CoCu₇ [Fm3̄m]
functional: HSE06
remark: not the ground state; doubtful; without LO-TO splitting
highest zone-center phonon frequency: 247 cm⁻¹

NbTaSi₂C₄ [P3m1], under uniaxial strain of -0.8% in the [112̄0] direction
functional: PBEsol
lowest optical phonon at the zone centre (negative if imaginary): 73.46 cm⁻¹

Ir2Ni2GeSi [P4mm]
functional: LAK
remark: doubtful: it includes the strain energy of another functional's geometry
formation energy: -0.3 eV per atom

SnGe₂Si₂ [Imm2]
functional: optPBE-vdW
volume: 25 Å³ per atom

Sr₂H₃Br [P3̄m1]
functional: optPBE-vdW
volume: 18 Å³ per atom

SnGeSi₄ [Cm]
functional: HSE06
remark: doubtful
mean electron effective mass: 0.25 electron masses

Hg2Pb2AsP2Sb [C2], on the lattice of Cd2Pb2AsP2Sb
functional: r2SCAN
mean distance to the nearest neighbour: 2.634 Å
mean distance from the Hg site to its 4 nearest neighbours: 2.653 Å

NbWC [P3m1]
functional: r2SCAN
formation energy: -0.4 eV per atom

Al₂BP₃ [P3m1], under 6 GPa pressure
functional: r2SCAN
lattice constant a: 3.579 Å
lattice constant c: 9.008 Å
density: 2.621 g/cm³
mean distance to the nearest neighbour: 2.139 Å
shortest distance from P to its first shell of neighbours: 1.950 Å
longest distance from P to its first shell of neighbours: 2.325 Å

Ca₂RuNi₂ [Immm]
functional: PBEsol
longitudinal speed of sound in a polycrystal: 5.045 km/s
transverse speed of sound in a polycrystal: 2.739 km/s
elastic Debye temperature: 346.8 K

InAlAsSb [Pmm2], under 2 GPa pressure
functional: r2SCAN
longest distance from Al to its first shell of neighbours: 2.628 Å
change in volume: -3.217 %

Ag₂POF₅ [Imm2]
functional: PBEsol+U
remark: doubtful: it relaxed to a cell whose proportions differ from the given one's by over 8%
volume: 15 Å³ per atom